Computed values

compound  symmetry  method  remark  formation energy from the elements [eV/atom]
HfVPt2S8  #10  rMS-RPBEl  doubtful: it includes the strain energy of another functional's geometry  -0.59
K2CaPbBr6  #225  vdW-DF-cx  doubtful: it includes the strain energy of another functional's geometry  -1.88